DFT results

| compound | symmetry | system | method | remark | result |
|---|---|---|---|---|---|
| AlTaSe3S | C2/m | - | r²SCAN+D3(BJ) | - | DOS within ~0.4 eV of EF 0.151 states/eV per atom |
| α-Gd2NCl3 | - | neutral V(N) center, 24-atom supercell, referenced to the pure elements | DFT-PBEsol | - | formation energy 4.16 eV |
| Sn2ZnLu (100) surface | P4/nmm | 8.5 Å slab | r²SCAN+SOC | - | work function Φ 4.02 eV |
| Bi4In8Se3S | C222 | - | PET-OMat-S (machine-learned potential) | doubtful: the cell and its end members may not have kept one structure | formation energy referenced to the I41/amd phases of In2BiSe and In2BiS 1.439 meV per atom |
| WTa8 | I4/mmm | - | DFT-PBEsol | - | bulk modulus B0 218 GPa |
| GaMnGe | P4/nmm | Li(Ga) center, 1-in-8 replacement | DFT-HSE06 | - | DOS within ~0.4 eV of EF 0.256 states/eV per atom; near-EF spin polarization -4.42 %; total spin magnetic moment of the cell 29.59 μB; maximum local spin moment 3.978 μB |
| MoWNbTa | Cmmm | - | TM | - | DOS within ~0.4 eV of EF 0.742 states/eV per atom |
| SnPbSSe | P2_1/m | neutral Pb(i) center, simulation box of 32 atoms | DFT-PBEsol | - | computed E_gap (HOMO-LUMO) 0.000 eV |
| Zr3NbCo8 | R3m | Ta substituting for Zr (next to 12 Co, 1 Nb and 3 Zr), 16.7% Ta | AM05 | - | DOS within ~0.4 eV of EF 1.357 states/eV per atom |
| TaHf2S4Se2 | P-3m1 | Te(S) center (site 1 of 2), 6.25% Te-doped | r²SCAN+D3(BJ) | doubtful: the k-mesh, or the interpolation on it, may be too coarse | DOS within ~0.4 eV of EF 0.254 states/eV per atom |
| CdMgSeTe | R3m | Bi(Cd) center, 1-in-16 replacement | DFT-r2SCAN | - | lattice parameter along the a axis 4.425 Å; c-axis lattice parameter 21.98 Å; ⟨dNN⟩ (dopant site, 4-fold coordination) 3.003 Å; relative change in volume per atom 0.855 % |
| AlB2-type molybdenum diboride | - | - | DFT-PBEsol | - | DOS within ~0.4 eV of EF 0.481 states/eV per atom |